Computed values

According to r2SCAN, InScTe2 (R-3m) has a lowest optical-branch frequency at the BZ center (negative for an imaginary mode) of 48.92 cm-1. At the PET-OMat-S (machine-learned potential) level, Zr2HfCa3N6 (C2/m) shows a lowest optical-branch frequency at the BZ center (negative for an imaginary mode) of 84.57 cm-1. At the PET-MAD-S 1.6 (machine-learned potential) level, AuPdSrSi2 (I-4m2) shows a lowest optical-branch frequency at the BZ center (negative for an imaginary mode) of 72.29 cm-1. According to PET-MAD-S 1.6 (machine-learned potential), Ti3NbRu4 (P4/mmm) has a lowest optical-branch frequency at the BZ center (negative for an imaginary mode) of 74.46 cm-1. At the MEAM (force field) level, Pd3V (P63/mmc) shows a lowest optical-branch frequency at the BZ center (negative for an imaginary mode) of 102.4 cm-1. According to PET-OMAD-S (machine-learned potential), Sn2BaCs2S4 (C2/m) has a lowest optical-branch frequency at the BZ center (negative for an imaginary mode) of 21.48 cm-1. According to PET-OMat-S (machine-learned potential), Sn2Mg5 (Ibam) has a lowest optical-branch frequency at the BZ center (negative for an imaginary mode) of 38.75 cm-1. At the PBEsol level, In2Ga2PSb3 (P3m1) shows a lowest optical-branch frequency at the BZ center (negative for an imaginary mode) of 29.06 cm-1. According to MEAM (force field), Pt5Fe4 (I4/mmm) has a lowest optical-branch frequency at the BZ center (negative for an imaginary mode) of 91.82 cm-1. According to PBEsol, ZnNaCsS2 (C2/c) has a lowest optical-branch frequency at the BZ center (negative for an imaginary mode) of 29.87 cm-1. At the PBEsol level, NbHfCN (P3m1) shows a lowest optical-branch frequency at the BZ center (negative for an imaginary mode) of 91.52 cm-1. At the rVV10 level, CrSeBr (Pmmn) shows a lowest optical-branch frequency at the BZ center (negative for an imaginary mode) of 71.75 cm-1. At the SevenNet-l3i5+D3(BJ) (machine-learned potential) level, BaAl2S4 (P4/nbm) shows a lowest optical-branch frequency at the BZ center (negative for an imaginary mode) of 29.93 cm-1. At the MACE-MPA-0 (machine-learned potential) level, YLaPS (R3m) shows a lowest optical-branch frequency at the BZ center (negative for an imaginary mode) of 103.4 cm-1. According to SevenNet-0 (machine-learned potential), SnGaCu2La (P4/nmm) has a lowest optical-branch frequency at the BZ center (negative for an imaginary mode) of -35.40 cm-1. According to PET-OMAD-S (machine-learned potential), AuIrTi (C2/m) has a lowest optical-branch frequency at the BZ center (negative for an imaginary mode) of 53.00 cm-1.